{"compound": "monoclinic La3NTeSe", "space_group": "P21/m", "system": "(110) face, 3.8 Å thick film", "method": "LDA", "remark": "doubtful: it includes the strain energy of another functional's geometry", "E_surf [J m-2]": 0.82}
{"compound": "tetragonal Ir5CuAl4", "space_group": "P4/mmm", "system": "(110) face, 4.2 Å thick film", "method": "r²SCAN", "DOS near E_F (about ±0.2 eV) [states/eV per atom]": 0.725}
{"compound": "monoclinic Y5HfN6", "space_group": "C2/m", "method": "r²SCAN+D3(BJ)-ATM", "formation energy from the elements [eV atom⁻¹]": -2.05}
{"compound": "monoclinic In3Ga2Sn2", "space_group": "C2/m", "system": "(100) face, 10.2 Å thick film", "method": "r²SCAN", "E_vac − E_F [eV]": 4.03}
{"compound": "hexagonal Ca2RhZn3", "space_group": "P63/mmc", "system": "(10-10) face, 9.2 Å thick film", "method": "LDA", "E_vac − E_F [eV]": 1.76}
{"compound": "3C-silicon carbide", "system": "lithium atom occupying a silicon lattice site, on 1 of 27 sublattice sites", "method": "r²SCAN", "largest local magnetic moment (spin contribution) [μ_B]": 0.372}
{"compound": "cubic Ba2ZrMnO6", "space_group": "Fm-3m", "method": "MACE-MPA-0 (machine-learned potential)", "remark": "not the ground state", "cell volume per atom [Å³/atom]": 13.8}
{"compound": "MgZrPdZn", "space_group": "F-43m", "system": "neutral Zr-on-Mg antisite, 32-atom cell, from the pure elements", "method": "OFR2", "remark": "doubtful: it includes the strain energy of another functional's geometry", "energy of formation [eV]": 0.49}
{"compound": "trigonal Mo2PtC", "space_group": "P-3m1", "system": "nitrogen atom occupying a carbon lattice site, on 1 of 9 sublattice sites", "method": "HSE06", "substitutional energy [eV]": -0.17}
{"compound": "tetragonal Ir4CuAl5", "space_group": "P4/mmm", "system": "(110) face, 6.3 Å thick film", "method": "HSE06", "DOS near E_F (about ±0.2 eV) [states/eV per atom]": 0.368}
{"compound": "monoclinic Rb2Te5", "space_group": "C2/m", "system": "(001) face, 10.2 Å thick film", "method": "LDA", "remark": "doubtful: it includes the strain energy of another functional's geometry", "E_surf [J m-2]": 0.24}
{"compound": "monoclinic Mg2SeIBr", "space_group": "C2/m", "method": "PET-OMAD-S+D3(BJ) (machine-learned potential)", "K_0 [GPa]": 31}